At the rev-vdW-DF2//r2SCAN+rVV10 level, tetraisopropoxohafnium adsorbed on a full inhibitor layer of acetic acid (bound by AcOH + OH* → C2H3O2* + H2O; 6.7 per nm²), less one molecule per cell, on amorphous HfO2 with 6.7 OH per nm² (1.19 nm² cell) (remark: not checked against measurements; a better pose may have been missed; crowded by its periodic images; one patch of a glass that a learned potential made) shows an adsorption energy for molecular (undissociated) adsorption, negative if favorable of -0.78 eV.